First-principles data

Q: What does PBEsol give for Bi2Ge2O7 in C2/m (under an applied pressure of 12 GPa)?
A: The calculated band gap is 2.03 eV.

Task: estimate the HSE12s result for Ni3PtAl4 in Pmmm.
Answer: calculated band gap 0.00 eV

Task: estimate the HSE06 result for La2PtSi2Ge in Pmm2.
Answer: calculated band gap 0.00 eV

Q: What does r²SCAN give for Cr2InB2 in Cmmm (+1.5% uniaxial strain along [010])?
A: The calculated band gap is 0.00 eV.